Calculated properties

r²SCAN on r²SCAN+rVV10 geometries run on adsorbate-free Cu(111), surface Cu atom (bonded to H and 9 Cu; level with the adsorbate-free surface's top heavy atom; one of 3 alike) beside reacted SiH3(NiPr2) (split into C6H16NSi (on Cu) and H (on Cu)), areal coverage of 1.14 per square nanometer (remark: other products may be lower) finished: Bader charge on Cu in the ground state = 0.08 e, net Bader charge of the core-ionized copper atom, core-hole charge included = 0.57 e, range of initial-state Cu 2p3/2 core-level shifts among like atoms (max − min) = 0.12 eV